## C$_2$FeY (space group Cc)
r2SCAN results
intraband plasma frequency: 0.97 eV
√⟨v_F²⟩: 1.94 ×10⁵ m/s
ρλ: 113 ×10⁻¹⁶ Ω m²
lowest free-carrier plasma energy: 0.58 eV
largest intraband plasma frequency: 1.15 eV
ρ × λ (best axis): 79.9 ×10⁻¹⁶ Ω m²

## RbK3In2Cl6 (space group C2/m)
r2SCAN+rVV10 results
ΔE$_f$: -1.82 eV/atom

## Sc6PtCu2 (space group Immm)
r2SCAN results
net spin moment: 0.07 μ_B/atom

## La5MgSn3 (space group P63/mcm)
r2SCAN results
net spin moment: 0.31 μ_B/atom

## GeInO$_3$ (space group C2/c)
r2SCAN results
principal EFG component V$_{zz}$ at the Ge site: -9.55 ×10²¹ V/m²
EFG asymmetry (Ge): 0.32
Ge quadrupolar coupling constant C$_Q$ (absolute value): 45.3 MHz
maximum germanium nuclear quadrupole resonance (NQR) frequency: 7.48 MHz

## CoPSe (space group Pmn21)
r2SCAN results
ΔE$_f$: -0.45 eV/atom

## K$_3$Se$_3$Zr (space group C2/m)
r2SCAN+rVV10 results
effective electron mass at 3° to the [10$\bar{1}$] direction: 0.40 m0
effective electron mass at 8° to the [101] direction: 0.66 m0
m$_e$*[010]: 0.80 m0

## Ir$_3$Lu$_5$ (space group P6$_3$/mcm)
r2SCAN results
remark: metallic, and in good metals electrons carry most of the heat
Pugh's ratio B/G: 2.82
longitudinal acoustic velocity: 3.32 km/s
transverse sound velocity: 1.63 km/s
mean acoustic wave velocity: 1.83 km/s
Debye temperature: 196 K
amorphous limit of the lattice thermal conductivity: 0.47 W m-1 K-1

## LiLa2Pt4Ge3 (space group P-4m2)
r2SCAN results
per-atom electron population of the occupied Ge(4s) states: 1.4
band center ε_4s − E$_F$ of occupied Ge states: -9.19 eV
per-atom electron population of the occupied Ge(4p) states: 2.9
band center ε_4p − E$_F$ of occupied Ge states: -3.60 eV

## C14H10BrN3 (space group Cc)
r2SCAN+rVV10 shifted to the HSE06 gap results
refractive index at 589 nm in a direction 40° from the a axis: 1.61
refractive index n$_b$ at 589 nm: 2.27
index of refraction at 589 nm for light polarized 45° from the c-axis: 2.50

## La8IrGa2 (space group C2/m)
r2SCAN results
interband imaginary permittivity ε″ at 3 eV: 12
interband imaginary permittivity ε″ at 5 eV: 5.5

## YMgCuAg (space group F-43m)
r2SCAN results
intraband plasma frequency: 5.55 eV
√⟨v_F²⟩: 5.93 ×10⁵ m/s
ρλ: 10.1 ×10⁻¹⁶ Ω m²

## CaCuGe$_2$Zn (space group I$\bar{4}$m2)
r2SCAN results
cell volume per atom: 18.0 Å³/atom

## NaBrO2·3H2O (space group P-1)
r2SCAN+SOC results
valence-band spin-splitting energy: 0.00 meV
valence-band spin-splitting constant: 0.00 eV Å
conduction-band spin splitting: 0.00 meV
coefficient α of the linear-in-k spin splitting in the conduction band: 0.00 eV Å

## H$_3$LiMn (space group Pmmn)
r2SCAN results
perceptual lightness L*: 63
a* value: 0.00
CIELAB b*: 6
chroma (C*$_{ab}$): 6

## RbUTiO5 (space group C2/c)
r2SCAN+U results
electron effective mass m$_n$* (density of states): 4.7 m0
conduction-band effective DOS at 300 K: 2.6e+20 cm^-3
CB1–CB2 separation within the CBM spin channel: 0.02 eV
effective hole mass for density of states calculations: 36 m0
effective density of states in the valence band at 300 K: 5.4e+21 cm^-3
energy separation to the next valence band of the same spin: 1.10 eV